compound & space group & system & measured & method & computed direct band gap [eV] \\
\hline
MgAl2HfO6 & #123 & - & - & HSE06@PBE & 4.704 \\
ordered Sn0.2Si0.8C & #156 & - & - & GW (G₀W₀@PBE) & 3.054 \\
NaK3S2 & Fd-3m & on the lattice of NaAg3S2 & - & DFT-PBE & 1.247 \\
zinc(II) fluoride & #180 & - & ZnF2 (P42/mnm): band gap = 7.0 eV & PBE0@PBE & 7.503 \\